First-principles data

crystal & system & method & remark & elastic stiffness constant C$_{11}$ [GPa] & elastic stiffness constant C$_{22}$ [GPa] & elastic stiffness constant C$_{33}$ [GPa] & elastic stiffness constant C$_{23}$ [GPa] & elastic stiffness constant C$_{13}$ [GPa] & elastic stiffness constant C$_{12}$ [GPa] \\
\hline
Ba,Ta-codoped polar orthorhombic HfO$_2$ (Pca2₁) with 6.25% Ba and 12.5% Ta on the cation sites & zero external stress, one Hf$_{26}$Ta$_4$Ba$_2$O$_{64}$ SQS supercell, one domain, index 1 for the long axis and 3 for the polar axis, pointing along P relative to fluorite & r2SCAN+rVV10 & not checked against measurements & 337 & 358 & 350 & 122 & 102 & 133 \\
polar orthorhombic (Pca21) Hf0.5Zr0.5O2 with K on 6.25% of the cation sites and compensating vacancies on 4.69% of the O sites & stress-free, one quasi-random Hf15Zr15K2O61 cell, single domain, axis 1 the long one and 3 along the polarization as counted from fluorite & DFT-HSE06 & not checked against measurements; a more distorted form of the stress-free polar phase is lower & 330 & 334 & 344 & 114 & 101 & 124 \\
carbon-doped polar orthorhombic HfO$_2$ (space group Pca2_1), C on 1.56% of anion sites, compensating V_O on 1.56% of O sites & at zero stress, Hf$_{32}$CO$_{62}$ supercell without domain walls, tensor axes: 1 long axis, 3 along P (P = 0 in fluorite) & DFT (LDA) & not checked against measurements & 411 & 428 & 422 & 148 & 136 & 168 \\
La,V-codoped polar orthorhombic HfO$_2$ (Pca2₁) with 9.38% La and 9.38% V on the cation sites & zero external stress, one Hf$_{26}$La$_3$V$_3$O$_{64}$ SQS supercell, one domain, index 1 for the long axis and 3 for the polar axis, pointing along P relative to fluorite & r2SCAN+rVV10 & not checked against measurements; the polar phase is strongly distorted & 165 & 311 & 330 & 112 & 49 & 64 \\